Simulation summary

| compound | system | theory | remark | depth of the Fermi level below the VBM [eV] | depth of the Fermi level below the CBM [eV] |
|---|---|---|---|---|---|
| 2H-MoSe$_2$ (space group P63/mmc) with As replacing 2.08% of the Se atoms (6.7×10²⁰ cm⁻³) | ordered uncharged dopants in a bulk layered crystal, r2SCAN+rVV10-optimized lattice of the undoped material, spin-orbit effects ignored | LAK on r2SCAN+rVV10 geometries | not checked against measurements; the sampled k-points may miss some valleys | 0.269 | 1.274 |